Computed values

DFT (r2SCAN) gives a free-standing 1.05 nm thick (110) film of RuAl (space group Pm-3m) (5 atomic layers, with 7.9 O atoms/nm² adsorbed in an ordered layer on the top face) (remark: this method missed its lab check on elements' work functions; magnetic here, unlike the bulk, perhaps spuriously) an average work function of the top and bottom surfaces of 5.28 eV. RPBE on rescaled r2SCAN geometries predicts that an unsupported 1.07-nm-thick nanosheet with (111) faces, made of nickel monoaluminide (space group Pm-3m, cubic) (13 atomic layers, both faces Al-terminated, with 7.1 O atoms/nm² adsorbed in an ordered layer on the top face) (remark: this method missed its lab check on elements' work functions) has an average work function of the top and bottom surfaces of 4.02 eV. rev-vdW-DF2 predicts that CH3O adsorbed on Ni-terminated δ-Ni2Si(100) (axes b < a < c) (1.05 nm² cell) has a work function at a coverage of 5.7 per nm² of 3.76 eV, an average Bader charge per adsorbate at a coverage of 5.7 nm⁻² of -0.72 e, a work function at a coverage of 7.6 per nm² of 3.46 eV, an average Bader charge per adsorbate at a coverage of 7.6 nm⁻² of -0.72 e, a work function at a coverage of 10.5 per nm² of 3.68 eV and an average Bader charge per adsorbate at a coverage of 10.5 nm⁻² of -0.70 e. rev-vdW-DF2 gives an adlayer of Cp on Si-terminated TiSi(210) (axes b < c < a) (1.95 nm² cell) (remark: the surface itself rearranges) a work function at a coverage of 3.1 per nm² of 3.96 eV, an average Bader charge per adsorbate at a coverage of 3.1 nm⁻² of -0.52 e, a work function at a coverage of 3.6 per nm² of 4.22 eV, an average Bader charge per adsorbate at a coverage of 3.6 nm⁻² of -0.52 e, a work function at a coverage of 4.1 per nm² of 4.14 eV and an average Bader charge per adsorbate at a coverage of 4.1 nm⁻² of -0.53 e. r2SCAN+rVV10 predicts that Cl-covered cubic TaN(100) at a coverage of 1.3 Cl atoms/nm², starting from the clean surface (0.77 nm² cell) (remark: the starting surface has a lower form) has an electronic work function of 4.13 eV and a work function change upon surface modification of 1.01 eV. r2SCAN+rVV10 predicts that a pseudomorphically strained Nb thin film on an adsorbate-free MgO(100) substrate (3 monolayers) has an electronic work function (EWF) of 4.37 eV, a shortest distance between the first layer and substrate O atoms of 2.32 Å, a mean Bader charge per first-layer atom of -0.05 e, a magnitude of the Hirshfeld spin population N↑ − N↓ per atom in the top layer of 0.00 μ_B and a d-band center of the top layer relative to the Fermi level of 0.78 eV. r2SCAN+rVV10 predicts that pseudomorphic Zn on bare ZrN(100) (3 monolayers) has an electronic work function (EWF) of 3.84 eV, a shortest distance between the first layer and substrate N atoms of 2.06 Å, a mean Bader charge per first-layer atom of 0.04 e and a magnitude of the Hirshfeld spin population N↑ − N↓ per atom in the top layer of 0.00 μ_B. r2SCAN+rVV10 gives O adsorbed on clean TiN(100), coverage 11.2 nm⁻² (0.71 nm² cell) (remark: a rebuilt layer, which a real surface needn't reach; the slab may be too thin) an electronic work function of 5.56 eV and a work function change upon surface modification of 2.76 eV. rev-vdW-DF2 predicts that an adsorbed layer of CHC on Al-terminated Al3Ta(110) (1.4 nm² cell) (remark: the surface itself rearranges; may be far too high, as forms that rebuild the surface were set aside) has a work function at a coverage of 10.8 per nm² of 3.13 eV and an average Bader charge per adsorbate at a coverage of 10.8 nm⁻² of -1.75 e. rev-vdW-DF2 predicts that an adlayer of IrCp on Ir(111) (1.61 nm² cell) (remark: a forced packing, past saturation) has a work function at a coverage of 5.6 per nm² of 4.33 eV and an average Bader charge per adsorbate at a coverage of 5.6 nm⁻² of -0.02 e. rev-vdW-DF2 predicts that one Ni atom on defect-free freestanding single-layer 1H-NbS2 (where it lands, in a periodic sheet of 48 atoms) has a work function on the adatom side of the sheet of 6.03 eV. rev-vdW-DF2 predicts that an adlayer of SiF on Si-terminated ZrSi2(021) (axes c < a < b) (0.92 nm² cell) has a work function at a coverage of 8.7 per nm² of 6.24 eV, an average Bader charge per adsorbate at a coverage of 8.7 nm⁻² of -0.15 e, a work function at a coverage of 10.9 per nm² of 6.57 eV, an average Bader charge per adsorbate at a coverage of 10.9 nm⁻² of -0.09 e, a work function at a coverage of 14.2 per nm² of 6.75 eV and an average Bader charge per adsorbate at a coverage of 14.2 nm⁻² of -0.08 e. rev-vdW-DF2//r2SCAN+rVV10 predicts that the Cu(100) surface carrying 11.8 adsorbed oxygen atoms per nm², with no termination before adsorption (1.01 nm² cell) (remark: a rebuilt layer, which a real surface needn't reach; r2SCAN+rVV10 missed its lab check on level shifts) has an electronic work function of 5.24 eV and a work function change upon surface modification of 0.48 eV. PBEsol on rescaled r2SCAN geometries predicts that an unsupported 1.89-nm-thick nanosheet with (111) faces, made of scandium trialuminide (space group Pm-3m, cubic) (8 atomic layers, with 3.5 O atoms/nm² adsorbed in an ordered layer on the top face) (remark: this method missed its lab check on elements' work functions) has an average work function of the top and bottom surfaces of 4.31 eV. r2SCAN+rVV10 predicts that pseudomorphic vanadium on tungsten (100) (1 monolayer) (remark: the slab's magnetism may be an artefact) has an electronic work function (EWF) of 3.53 eV, a shortest distance between the first layer and substrate W atoms of 2.64 Å, a mean Bader charge per first-layer atom of 0.53 e, a magnitude of the Hirshfeld spin population N↑ − N↓ per atom in the top layer of 1.89 μ_B and a d-band center of the top layer relative to the Fermi level of 0.89 eV. rev-vdW-DF2 gives AlCl/Mo(110) (1.12 nm² cell) a work function at a coverage of 13.4 per nm² of 5.02 eV and an average Bader charge per adsorbate at a coverage of 13.4 nm⁻² of 0.33 e. r2SCAN+rVV10 predicts that an inhibitor layer of acetic acid (bound by AcOH → C2H3O2* + H*) on bare (001) face of TiSi2 in the C54 structure (Strukturbericht notation) (1.57 nm² cell, 0.6 molecules per nm²) (remark: the slab has a lower form) has a vacuum level relative to the Fermi level, E_vac − EF of 3.81 eV. RPBE on rescaled r2SCAN geometries predicts that a free-standing 0.57 nm diameter [111] nanowire of IrAl (space group Pm-3m) (10 atoms per repeat, as Al5Ir5) (remark: this method missed its lab check on elements' work functions; counted from a Fermi level inside its gap) has a workfunction ϕ of 4.62 eV. RPBE on rescaled PBEsol geometries gives a free-standing 0.59 nm diameter [100] nanowire of Co (space group Fm-3m) (9 atoms per repeat) (remark: this method missed its lab check on elements' work functions) a workfunction ϕ of 4.05 eV. rev-vdW-DF2 predicts that Rh adatoms on a Rh(211) slab (1.07 nm² cell) (remark: at best metastable in rev-vdW-DF2; a forced packing, past saturation) has a work function at a coverage of 17.8 per nm² of 5.21 eV and an average Bader charge per adsorbate at a coverage of 17.8 nm⁻² of -0.03 e. r2SCAN+rVV10 gives pseudomorphic Hf on Ta(100) (3 monolayers) an electronic work function (EWF) of 4.12 eV, a shortest distance between the first layer and substrate Ta atoms of 2.96 Å, a magnitude of the Hirshfeld spin population N↑ − N↓ per atom in the top layer of 0.43 μ_B and a d-band center of the top layer relative to the Fermi level of 1.71 eV. rev-vdW-DF2 gives an adlayer of CuCp on Al-terminated θ-CuAl2(001) (1.83 nm² cell) (remark: the surface itself rearranges) a work function at a coverage of 3.8 per nm² of 4.29 eV, an average Bader charge per adsorbate at a coverage of 3.8 nm⁻² of -1.18 e, a work function at a coverage of 4.4 per nm² of 4.58 eV, an average Bader charge per adsorbate at a coverage of 4.4 nm⁻² of -1.24 e, a work function at a coverage of 4.9 per nm² of 4.78 eV and an average Bader charge per adsorbate at a coverage of 4.9 nm⁻² of -1.27 e. DFT (r2SCAN) predicts that a freestanding [2-1-10]-oriented nanowire, 1.58 nm in diameter, of molybdenum phosphide (space group P-6m2, hexagonal) (44 atoms per repeat, as Mo22P22) (remark: this method missed its lab check on elements' work functions; magnetic here, unlike the bulk, perhaps spuriously) has a workfunction ϕ of 4.53 eV. r2SCAN+rVV10 predicts that pseudomorphic Hf on Ti(0001) (3 monolayers) (remark: the slab's magnetism may be an artefact) has an electronic work function (EWF) of 4.66 eV, a shortest distance between the first layer and substrate Ti atoms of 3.04 Å, a magnitude of the Hirshfeld spin population N↑ − N↓ per atom in the top layer of 0.48 μ_B and a d-band center of the top layer relative to the Fermi level of 1.69 eV.